DFT results

| Crystal | Case | Theory | Remark | Result |
|---|---|---|---|---|
| a free-standing (110) film of 8 cation layers cut from monoclinic (P21/c) ZrO2 | with 3 HCl taken up on each face per 39 Å² cell | r2SCAN+rVV10 | not checked against measurements | mean bond length in cation plane 1 from each surface, averaged over both sides 2.220 Å; mean bond length in cation plane 2 from each surface, averaged over both sides 2.167 Å; mean bond length in cation plane 3 from each surface, averaged over both sides 2.146 Å; mean bond length in cation plane 4 from each surface, averaged over both sides 2.145 Å |
| a free-standing (110) film of 6 cation layers cut from tetragonal (P42/nmc) HfO2 | indexed on a 3.6 × 3.6 × 5.2 Å cell, with 1 HCl taken up on each face per 26 Å² cell | r2SCAN+rVV10 | not checked against measurements; the film left that phase as it relaxed, and what it became depends on the search | mean bond length in cation plane 1 from each surface, averaged over both sides 2.096 Å; mean bond length in cation plane 2 from each surface, averaged over both sides 2.116 Å; mean bond length in cation plane 3 from each surface, averaged over both sides 2.117 Å |
| a free-standing (110) film of 8 cation layers cut from polar orthorhombic (Pca21) Hf0.5Zr0.5O2 | polar axis c, Hf and Zr in alternate planes, at -1.5% biaxial strain, bare | r2SCAN+rVV10 | not checked against measurements | mean bond length in cation plane 1 from each surface, averaged over both sides 2.062 Å; mean bond length in cation plane 2 from each surface, averaged over both sides 2.121 Å; mean bond length in cation plane 3 from each surface, averaged over both sides 2.125 Å; mean bond length in cation plane 4 from each surface, averaged over both sides 2.128 Å |